Simulation summary

ordered Cs0.5Rb0.5BiF4 (P2/m) was studied in SevenNet-0 (machine-learned potential) (remark: doubtful: the cell and its end members may not have kept one structure), where its ΔE_mix vs. R-3m RbBiF4 and R-3m CsBiF4 equals 1.289 meV/atom.